## MgSc2Sn2 (P4/mbm)
r2SCAN results
formation enthalpy: -0.6 eV atom⁻¹

## CuFeNi4 (Pmmm)
r2SCAN results
remark: doubtful: it includes the strain energy of another functional's geometry
formation enthalpy: 0.0 eV atom⁻¹

## NiAuCo3In (P-6m2)
r2SCAN results
formation enthalpy: 0.2 eV atom⁻¹

## Ba8Cu3Au3Zn2 (Fmm2), Fmm2 order with 100% unlike pairs
PBEsol results
formation enthalpy: -0.3 eV atom⁻¹